DFT results

At the r2SCAN level, Al₄As₂PSb (space group I4̄) shows a volume of 24 Å³ per atom. According to HSE12s, Nb3Mo3Ge2Si (space group P-62m) has a density of states within about 0.2 eV of the Fermi level of 0.266 states/eV per atom. According to HSE06, Lu₂Al₂GaN₅ (space group R3̄m) has an elastic constant C13 of 93.19 GPa, an elastic constant C33 of 489.5 GPa, an elastic constant C44 of 110.9 GPa, a Poisson's ratio (Hill average) of 0.278, a longitudinal speed of sound in a polycrystal of 6.623 km/s and a transverse speed of sound in a polycrystal of 3.671 km/s. According to HLE17, Zr₂Pt₂GeSi (space group R3m) has an electron effective mass of 1.04 electron masses. At the revM11 level, CuGaSTe (space group I212121) shows a calculated smallest direct gap of 5.811 eV. According to PBEsol, 3R β-CuCNS (space group R3m) has a lowest optical phonon at the zone centre (negative if imaginary) of 128.8 cm⁻¹, a mean electronic relative permittivity of 5.052, a long-wavelength refractive index (mean over directions) of 2.248 and a birefringence (extraordinary less ordinary index) of 0.578. According to LDA, MgPd₂Ag (space group Fm3̄m) has a formation energy of -0.4 eV per atom. Experiment gives CaWO4 (I41/a) a formation enthalpy of -387 kcal/mol, or -2.8 eV/atom (298 K). At the HSE06 level, CaWO₄ (space group I4₁/amd) (remark: doubtful: it includes the strain energy of another functional's geometry) shows a formation energy of -2.6 eV per atom.